Computed values

Q: What does r2SCAN-D4//ωB97X-D3(BJ) give for the protolytic cleavage of a ligand from Ga(CH$_3$)$_3$ by CH$_3$CH(CH$_3$)OH yielding Ga(CH$_3$CH(CH$_3$)O)(CH$_3$)$_2$ and CH$_4$ in the gas phase?
A: The 298 K reaction enthalpy is -96.4 kJ mol⁻¹.

Task: estimate the CCSD(T)//ωB97X-D3(BJ) result for the gas-phase ligand-exchange reaction MoO$_2$F$_2$ + SiCl$_4$ → MoO$_2$ClF + SiCl$_3$F (remark: not checked against measurements).
Answer: 298 K reaction enthalpy -62.2 kJ mol⁻¹

Q: What does r2SCAN-D4//ωB97X-D3(BJ) give for the formation of Ir(SiH3)2Cl3 from IrCl3 and Si2H6 by gas-phase oxidative addition (remark: the same calculation in ωB97M-V missed its lab check on transition metals' reaction enthalpies; a species has a lower, rearranged form; strong spin-orbit coupling is left out)?
A: The 298 K reaction enthalpy is -157.3 kJ mol⁻¹.

Task: estimate the CCSD(T)//ωB97X-D3(BJ) result for the gas-phase ligand exchange Nb(CH3)3Cl2 + SiH3N(CH3)2 → Nb(N(CH3)2)(CH3)2Cl2 + SiH3CH3 (remark: not checked against measurements).
Answer: 298 K reaction enthalpy -88.2 kJ mol⁻¹

Q: What does ωB97M-V//PBE0-D3(BJ) give for the gas-phase reaction CH3CH2NH2 → C2H5 + NH2 (remark: not checked against measurements)?
A: The ΔH_298K of reaction is 356.3 kJ mol⁻¹.

Task: estimate the ωB97M-V//ωB97X-D3(BJ) result for the gas-phase conversion of Ga(C$_2$H$_5$)$_3$ to Ga(CH$_3$CH$_2$O)(C$_2$H$_5$)$_2$ via protonolysis by CH$_3$CH$_2$OH with release of C$_2$H$_6$.
Answer: 298 K reaction enthalpy -93.8 kJ mol⁻¹, ΔG$_r$ at 1 bar and 100 °C -88.3 kJ mol⁻¹, ΔG$_r$ at 1 bar and 200 °C -86.4 kJ mol⁻¹, ΔG$_r$ at 1 bar and 300 °C -84.4 kJ mol⁻¹ and ΔG$_r$ at 1 bar and 400 °C -82.3 kJ mol⁻¹

Task: estimate the PBE0-D3(BJ)//ωB97X-D3(BJ) result for the gas-phase abstraction Ti(CH3)2Cp2 + NH2 → Ti(CH2)(CH3)Cp2 + NH3 (remark: the same calculation in ωB97M-V missed its lab check on transition metals' reaction enthalpies).
Answer: 298 K reaction enthalpy -44.7 kJ mol⁻¹

Task: estimate the ωB97M-V//ωB97X-D3(BJ) result for the gas-phase reaction Hf(CH3O)(MeCp)2(CH3) + cyclo[CH2SiH2CH2SiH2] → Hf(CH2SiH2CH2SiH2OCH3)(MeCp)2(CH3) (second reactant: a molecular model of a carbosilane ring of two Si; surface modeled: a low-k organosilicate) (remark: not checked against measurements).
Answer: 298 K reaction enthalpy -49.7 kJ mol⁻¹, ΔG$_r$ at 1 bar and 100 °C 20.7 kJ mol⁻¹, ΔG$_r$ at 1 bar and 200 °C 40.3 kJ mol⁻¹, ΔG$_r$ at 1 bar and 300 °C 59.9 kJ mol⁻¹ and ΔG$_r$ at 1 bar and 400 °C 79.5 kJ mol⁻¹

Task: estimate the CCSD(T)//ωB97X-D3(BJ) result for the gas-phase protolysis Al(CH3)I2 + HI → AlI3 + CH4.
Answer: 298 K reaction enthalpy -134.1 kJ mol⁻¹

Task: estimate the ωB97M-V//ωB97X-D3(BJ) result for the homogeneous gas-phase step Al(N(CH$_3$)$_2$)3 + F ⟶ HF + Al(CH$_3$NCH$_2$)(N(CH$_3$)$_2$)2.
Answer: 298 K reaction enthalpy -183.7 kJ mol⁻¹, ΔG$_r$ at 1 bar and 100 °C -197.9 kJ mol⁻¹, ΔG$_r$ at 1 bar and 200 °C -202.0 kJ mol⁻¹, ΔG$_r$ at 1 bar and 300 °C -206.3 kJ mol⁻¹ and ΔG$_r$ at 1 bar and 400 °C -210.6 kJ mol⁻¹

Q: What does PBE0-D3(BJ)//ωB97X-D3(BJ) give for the gas-phase reaction MoCp2 + Si(OOH)(OSiH3)3 → MoH(OOSi(OSiH3)3)Cp2 (second reactant: a molecular model of a hydroperoxide; surface modeled: silica) (remark: not checked against measurements)?
A: The 298 K reaction enthalpy is -147.5 kJ mol⁻¹.

Task: estimate the PBE0-D3(BJ)//ωB97X-D3(BJ) result for the gas-phase ligand exchange TaCp(CO)4 + AlH3 → TaH(CO)4 + AlH2Cp (remark: not checked against measurements).
Answer: 298 K reaction enthalpy 223.6 kJ mol⁻¹